{"formula": "AlSiS", "sg": "R-3m", "xc": "r2SCAN+rVV10", "EFG tensor eigenvalue V_zz for Al [×10²¹ V/m²]": -3.11, "asymmetry parameter of the electric field gradient at Al": 0.00, "magnitude of the Al quadrupole coupling constant [MHz]": 11.0, "highest nuclear quadrupole resonance frequency of aluminum [MHz]": 3.31, "EFG tensor eigenvalue V_zz for Si [×10²¹ V/m²]": -0.42, "asymmetry parameter of the electric field gradient at Si": 0.00}